DFT results

When a Ta5Sb4(001) slab (I4/m) (5.3-Å-thick slab) is calculated with HISS, the electronic DOS in a window of about ±0.2 eV centered on the Fermi energy is 0.566 states/eV per atom. We ran BLYP on an AlB2-type TaB2(11-20) slab (P6/mmm) (9.3-Å-thick slab) and found that its electronic DOS in a window of about ±0.2 eV centered on the Fermi energy is 0.307 states/eV per atom. We ran DFT-HSE06 on a slab model of the (110) surface of Au3Pt (slab thickness ca. 8 Å, Miller indices {100} referred to the underlying cubic lattice) and found that its electronic DOS in a window of about ±0.2 eV centered on the Fermi energy is 0.252 states/eV per atom. We ran DFT-PBEsol on the (101) surface of rutile WO2 (P42/mnm) (4.7 Å film) and found that its electronic DOS in a window of about ±0.2 eV centered on the Fermi energy is 0.348 states/eV per atom. We ran DFT-PBEsol on Al4Cu (I4/mmm) and found that its electronic DOS in a window of about ±0.2 eV centered on the Fermi energy is 0.350 states/eV per atom. When a slab model of the (001) surface of Zn3Cu2Au4 (~12 Å thick, indexed on the ordered crystal's axes, outermost Au replaced by Pd) is calculated with BEEF-vdW (remark: doubtful), the electronic DOS in a window of about ±0.2 eV centered on the Fermi energy is 0.310 states/eV per atom. When Cu2Ge (P4/nmm) is calculated with r2SCAN+SOC, the electronic DOS in a window of about ±0.2 eV centered on the Fermi energy is 0.333 states/eV per atom. When the (100) surface of Sc2AlSi2 (P4/mbm) (16.4 Å film) is calculated with DFT-HSE06, the electronic DOS in a window of about ±0.2 eV centered on the Fermi energy is 0.331 states/eV per atom. We ran DFT-HSE06 on GaAu2Zr (Fm-3m) (remark: doubtful) and found that its electronic DOS in a window of about ±0.2 eV centered on the Fermi energy is 0.285 states/eV per atom and its Fermi velocity averaged over the Fermi surface is 8.632 10⁵ m/s. When a TiNdGe(001) slab (P4/nmm) (7.8-Å-thick slab) is calculated with DFT-PBEsol, the electronic DOS in a window of about ±0.2 eV centered on the Fermi energy is 2.134 states/eV per atom, the degree of spin polarisation around EF is 56.67 % and the largest single-site spin moment (m_max) is 3.141 Bohr magnetons. We ran DFT-r2SCAN on the (100) surface of Sr2CuO2ClI (I4mm) (5.9 Å film) and found that its electronic DOS in a window of about ±0.2 eV centered on the Fermi energy is 0.318 states/eV per atom. When a Ti2Te(100) slab (I4/mmm) (8.7-Å-thick slab) is calculated with DFT-HSE06, the electronic DOS in a window of about ±0.2 eV centered on the Fermi energy is 0.461 states/eV per atom.